Calculated properties

With HSE06, we obtain for the complex formed by a Mg atom occupying a Hf lattice site and a Si atom occupying a Hf lattice site in ordered Hf0.5Zr0.5O2 (Pc, #7) (polar orthorhombic phase, Hf and Zr in alternate (001) planes, charge -1, spin 1/2, about C1 symmetry, nucleus: Mg with 6 O at 2.02 to 2.42 Å, part of the defect, 5.24 Å from the atom with the most spin) (remark: this charge is never the stable one) a ²⁵Mg quadrupolar coupling constant CQ of 5.13 MHz, an electric field gradient asymmetry parameter of 0.77 and a Voronoi spin population of the atom of 0.000 electrons.
Calculations on the complex formed by a Na atom occupying a Mg lattice site and a Na atom occupying a Mg lattice site in magnesium oxide (charge 0, spin 1, about D2h symmetry, nucleus: Mg with 6 O at 2.07 to 2.19 Å, 2.19 Å from the atom with the most spin, mean of 4 alike) with r²SCAN on HSE06 geometries (remark: HSE06, which gave the structure, may spread the hole too far) yield a ²⁵Mg quadrupolar coupling constant CQ of 2.94 MHz and a Voronoi spin population of the atom of -0.005 electrons.
Calculations on B on C's site next to Mg on C's site in C (Fd-3m) (charge 0, spin 1/2, about Cs symmetry, nucleus: Mg with 11 C at 1.87 to 2.59 Å and 1 B at 1.88 Å, part of the defect, 1.92 Å from the atom with the most spin) with DD-PBE0 on HSE06 geometries yield a ²⁵Mg quadrupolar coupling constant CQ of -26.8 MHz and a Voronoi spin population of the atom of 0.059 electrons.
With PBEsol on HSE06 geometries, we obtain for Hf on Zr's site next to Mg on Zr's site in monoclinic ZrO2 (P21/c) (charge -1, spin 1/2, about C1 symmetry, nucleus: Mg with 6 O at 2.02 to 2.24 Å, part of the defect, 2.18 Å from the atom with the most spin) (remark: this charge is never the stable one) a ²⁵Mg quadrupolar coupling constant CQ of 4.05 MHz and a Voronoi spin population of the atom of -0.003 electrons.